Within r²SCAN, 33R-carborundum [R3m] is found to have an ab-plane hole mass of 1.2 m0 and a hole eff. mass (c direction) of 2.1 m0. In the lab, SiC (6H, P63mc) shows a hole mass of 0.66 m_e (in the basal plane) and a hole mass of 1.85 m_e (along c, 298 K). Within r²SCAN, K3AgF4 [I4/mmm] is found to have an ab-plane hole mass of 3.2 m0 and a hole eff. mass (c direction) of 16 m0. Within r²SCAN+rVV10, TlSbH2F8 [C2/m] is found to have a hole effective mass mh* at 3° from [001] of 2.4 m0, a b-axis hole effective mass of 2.7 m0 and a hole mass 3° off the bc-plane normal of 14 m0. C16H11N3O2 [P-1] was studied in r²SCAN+rVV10, where its hole effective mass mh* at 6° from [010] equals 7.0 m0 and its hole eff. mass (5° from a) equals 15 m0. LiNb3Cl8 [Cmce] was studied in r²SCAN, where its m*h,a equals 1.2 m0, its hole eff. mass (c direction) equals 1.9 m0 and its b-axis hole effective mass equals 2.4 m0. Within r²SCAN+U, Tl2NiCrF6 [I4/mmm] is found to have an ab-plane hole mass of 1.7 m0. BaY2S4 [Cmcm] was studied in r²SCAN+rVV10, where its hole eff. mass (c direction) equals 1.1 m0, its m*h,a equals 1.6 m0 and its b-axis hole effective mass equals 1.9 m0. Within r²SCAN+rVV10, Cs2NbI4Cl2 [I4/mmm] is found to have an ab-plane hole mass of 4.7 m0 and a hole eff. mass (c direction) of 18 m0. Fr2AgAuCl6 [I4/mmm] was studied in r²SCAN+rVV10, where its ab-plane hole mass equals 0.48 m0 and its hole eff. mass (c direction) equals 0.52 m0. K4CuP2S8 [P-1] was studied in r²SCAN+rVV10, where its m*h (17° off [11−1]) equals 19 m0 and its hole eff. mass (21° from a) equals 32 m0. Within r²SCAN, YAgO2 [Pnma] is found to have a m*h,a of 0.77 m0, a hole eff. mass (c direction) of 1.2 m0 and a b-axis hole effective mass of 6.8 m0. Cs2Ni3S4 [P63/mmc] was studied in r²SCAN+rVV10, where its ab-plane hole mass equals 1.8 m0. Cs2AcNpSe4 [P2/m] was studied in r²SCAN+rVV10, where its b-axis hole effective mass equals 0.31 m0, its hole mass 3° off the bc-plane normal equals 4.1 m0 and its hole effective mass mh* at 3° from [001] equals 13 m0. AgBi6O4(PO4)4 [P-1] was studied in r²SCAN, where its hole eff. mass (14° from a) equals 5.6 m0, its hole effective mass at 17° from the normal to the ab plane equals 12 m0 and its hole effective mass mh* at 11° from the b* axis equals 20 m0. Within r²SCAN, SrYAgS3 [C2/m] is found to have a b-axis hole effective mass of 0.33 m0, a hole eff. mass (c direction) of 0.69 m0 and a mh* normal to the bc plane of 29 m0. Within r²SCAN+rVV10, Ag2OF3 [P-1] is found to have a m*h (16° off [01−1]) of 4.8 m0, a hole eff. mass (17° from a) of 8.5 m0 and a m*h (13° off [111]) of 32 m0. Within r²SCAN+rVV10, RbHgAuS2 [P2/c] is found to have a b-axis hole effective mass of 0.66 m0, a hole mass 4° off the bc-plane normal of 0.76 m0 and a hole effective mass mh* at 4° from [001] of 1.4 m0. Ba2PbTe3 [Immm] was studied in r²SCAN+rVV10, where its b-axis hole effective mass equals 0.50 m0, its m*h,a equals 1.3 m0 and its hole eff. mass (c direction) equals 1.4 m0. Nd2Ti3O8Cl2 [Pbcn] was studied in r²SCAN, where its m*h,a equals 1.0 m0, its hole eff. mass (c direction) equals 3.0 m0 and its b-axis hole effective mass equals 10 m0. Within r²SCAN+rVV10, K2PbUSe4 [P2/m] is found to have a b-axis hole effective mass of 0.72 m0. Within r²SCAN, BaYSi4N7 [P63mc] is found to have an ab-plane hole mass of 6.7 m0 and a hole eff. mass (c direction) of 0.82 m0. Sr2BiFeO6 [P21/c] was studied in r²SCAN+U, where its b-axis hole effective mass equals 0.50 m0 and its m*h,a equals 0.62 m0. Within r²SCAN, Li3CaCuN2 [Imma] is found to have a m*h,a of 0.59 m0 and a b-axis hole effective mass of 3.6 m0. Within r²SCAN, BaSbO3 [R-3] is found to have an ab-plane hole mass of 0.65 m0 and a hole eff. mass (c direction) of 0.66 m0.